r2SCAN meta-GGA predicts that BaSm2Sc2O7 (P42/mnm) has a hole mass (in the ab plane) of 5.3 m_e and a hole mass (along c) of 2.5 m_e.

r2SCAN meta-GGA predicts that Nb3AsSe3 (P63/m) has an absorption of a small sphere in water (400 to 700 nm) of 15 μm²/μm³ and an absorption of a small sphere in water (700 to 1350 nm) of 5.8 μm²/μm³.

r2SCAN meta-GGA predicts that YMg2Cu3 (P63/mmc) has a field gradient Vzz (Y) of -0.75 ×10²¹ V/m², a field gradient's asymmetry (Y) of 0.00, a field gradient Vzz (Mg) of 0.91 ×10²¹ V/m², a field gradient's asymmetry (Mg) of 0.00, a quadrupole coupling size (Mg) of 4.38 MHz and a highest NQR line (Mg) of 1.31 MHz.

r2SCAN meta-GGA gives RbLuP2O7 (P21/c) a bulk modulus of 39 GPa.

r2SCAN meta-GGA gives K2Os3NbO12 (C2) a field gradient Vzz (K) of -0.86 ×10²¹ V/m², a field gradient's asymmetry (K) of 0.83, a quadrupole coupling size (K) of 1.25 MHz, a highest NQR line (K) of 0.694 MHz, a field gradient Vzz (Nb) of -4.10 ×10²¹ V/m² and a field gradient's asymmetry (Nb) of 0.97.

r2SCAN meta-GGA predicts that SrAg2InF8 (P-1) has a net magnetic moment of 0.08 μB per atom.

r2SCAN meta-GGA predicts that NpPtSb (F-43m) has a largest spin moment within a sphere of 3.60 μB.

r2SCAN meta-GGA predicts that CaMg7Si8O24 (P1) has a mean Bader basin volume (Ca) of 11.2 Å³, a mean Bader basin volume (Mg) of 4.8 Å³, a mean Bader basin volume (Si) of 2.8 Å³ and a mean Bader basin volume (O) of 15.0 Å³.

r2SCAN meta-GGA predicts that BaSr2Ag2 (P4/mbm) has a states at the Fermi level of 0.56 per eV per atom.

r2SCAN meta-GGA gives Ba2NiPdIn4 (Amm2) an interband ε2 (0.5 eV) of 60, an interband ε2 (0.75 eV) of 41, an interband ε2 (1 eV) of 32, an interband ε2 (1.25 eV) of 22, an interband ε2 (1.5 eV) of 16 and an interband ε2 (2 eV) of 12.

r2SCAN meta-GGA gives ScCuAl (Imma) an interband ε2 (3 eV) of 9.2 and an interband ε2 (5 eV) of 11.

r2SCAN meta-GGA predicts that LaAuIn4 (Cmcm) has a volume of 25.1 Å³ per atom.

r2SCAN meta-GGA gives LaCuAgZn3 (P-6m2) a plasma frequency of 5.12 eV, a rms Fermi velocity of 6.27 ×10⁵ m/s, a resistivity times mean free path of 12.5 ×10⁻¹⁶ Ω m², a lowest plasma frequency of 4.96 eV, a highest plasma frequency of 5.42 eV and a resistivity times mean free path along best axis of 11.9 ×10⁻¹⁶ Ω m².

HSE06 hybrid DFT gives K2SbF6 (P42/mnm) a calculated band gap of 1.48 eV.

r2SCAN meta-GGA predicts that ScPd2In2 (P-3m1) has a states at the Fermi level of 0.32 per eV per atom.

r2SCAN meta-GGA predicts that Sr2Rh2Sn (C2/c) has a volume of 24.5 Å³ per atom.

HSE06 hybrid DFT gives AgHgBr4 (C2/m) a calculated band gap of 0.38 eV.

r2SCAN meta-GGA gives Sn-119 Mossbauer data on SrCaNi8Sn4 (I422) an isomer shift against CaSnO3 or SnO2 (Sn) of 1.48 mm/s, a quadrupole splitting (Sn) of -0.97 mm/s, a field gradient Vzz (Sn) of 11.0 ×10²¹ V/m² and a field gradient's asymmetry (Sn) of 0.62.

r2SCAN+rVV10 predicts that LiScGeS3 (P21/m) has an electrons per atom (filled shells, Sc 3d) of 1.7, an electrons per atom (filled shells, Ge 4s) of 1.7, a band centre from the valence band top (filled shells, Ge 4s) of -7.03 eV, an electrons per atom (filled shells, Ge 4p) of 2.0, an electrons per atom (filled shells, S 3p) of 4.8 and a band centre from the valence band top (filled shells, S 3p) of -3.01 eV.

r2SCAN meta-GGA predicts that Y3PdCu3 (Imm2) has a volume of 20.7 Å³ per atom.

r2SCAN+rVV10 predicts that H2SeO4 (P212121) has a bulk modulus of 20 GPa.

r2SCAN+rVV10 gives Sn5Sb4As (I4/mmm) an interband ε2 (3 eV) of 6.8 and an interband ε2 (5 eV) of 2.6.

r2SCAN meta-GGA gives SrAu12 (I4/mmm) a resistivity times mean free path along worst axis of 20.1 ×10⁻¹⁶ Ω m².

r2SCAN meta-GGA gives SrNiAs (I41md) an interband ε2 (3 eV) of 4.1 and an interband ε2 (5 eV) of 6.0.

r2SCAN meta-GGA predicts that YSc2Pd4Ga (R-3m) has a width of hyperbolic range of 0.00 eV and a mean interband ε2 from 800 to 2500 nm of 41.

r2SCAN meta-GGA predicts that HfZrSi2 (Amm2) has a volume of 17.2 Å³ per atom.

r2SCAN meta-GGA gives MgHF (Pmn21) a formation energy of -2.03 eV per atom.

r2SCAN+U predicts that V2O3F (Amm2) has an energy above hull of 3 meV/atom and a density of 4.43 g/cm³. Experiment gives V2O3F (rutile, P42/mnm) a density of 4.57 g/cm³ (X-ray density, X-ray cell).

r2SCAN meta-GGA predicts that tetragonal erbium digermanate has a shear modulus of 66.7 GPa, a Young's modulus of 175 GPa, a Poisson ratio of 0.31, a density of 7.00 g/cm³, a hydrostatic bulk modulus of 156 GPa and a universal anisotropy index of 0.55. Experiment gives it a density of 6.94 g/cm³ (single crystal, X-ray density, X-ray diffraction).

r2SCAN meta-GGA gives Ir2In2Ga (Ibam) a states at the Fermi level per eV per atom of its element (Ir 5d) of 0.54, a states at the Fermi level per eV per atom of its element (In 5s) of 0.034, a states at the Fermi level per eV per atom of its element (In 5p) of 0.19, a states at the Fermi level per eV per atom of its element (Ga 4s) of 0.030 and a states at the Fermi level per eV per atom of its element (Ga 4p) of 0.16.

r2SCAN meta-GGA predicts that Sc3ZnC (Pm-3m) has a site moments (Sc) of 0.09 μB, a site moments (Zn) of 0.15 μB and a site moments (C) of -0.03 μB.

r2SCAN meta-GGA gives La2YSi2 (P4/mbm) a site moments (La) of 0.07 μB and a site moments (Y) of 0.11 μB.